- HgI₂/SnS bilayer: r2SCAN+rVV10 interlayer binding energy 11.99 meV Å⁻², interface spacing 3.49 Å, interface dipole 0.045 eV
- PtTeS/MoTe₂ bilayer: r2SCAN+rVV10 (remark: unreliable, as it has next to no gap) interlayer binding energy 17.27 meV Å⁻², interface spacing 3.471 Å, interface dipole 0.49 eV
- GaSe on GeH: r2SCAN+rVV10 interlayer binding energy 8.19 meV Å⁻², interface spacing 2.769 Å, interface dipole -0.018 eV
- Mo0.25W0.75Te2 on MoTe2: r2SCAN+rVV10 interlayer binding energy 17.07 meV Å⁻², interface spacing 3.901 Å, interface dipole 0.011 eV